Calculated properties

| Formula | Space group | Theory | Remark | Electron-phonon coupling constant λ | a-axis transport EPC constant | Electron–phonon transport coupling parameter λtr for current along b | Transport electron-phonon coupling strength λtr for current along c | Logarithmically averaged phonon energy ħω_log [meV] |
|---|---|---|---|---|---|---|---|---|
| Lu₂Ni₂Al | Immm, no. 71 | PBEsol | not checked against measurements | 0.301 | 0.304 | 0.312 | 0.337 | 14.6 |